IrAgIn4 (I4/mcm, No. 140)
functional: r²SCAN
interband ε2 (3 eV): 16
interband ε2 (5 eV): 5.9

Y6BiAs3P2 (C2/m, No. 12)
functional: r2SCAN+rVV10
interband ε2 (3 eV): 10
interband ε2 (5 eV): 9.3

MgHf (R-3m, No. 166)
functional: r²SCAN
interband ε2 (3 eV): 13
interband ε2 (5 eV): 5.3

La3YAl8 (P3m1, No. 156)
functional: r²SCAN
interband ε2 (0.5 eV): 80
interband ε2 (0.75 eV): 48
interband ε2 (1 eV): 40
interband ε2 (1.25 eV): 33
interband ε2 (1.5 eV): 31
interband ε2 (2 eV): 30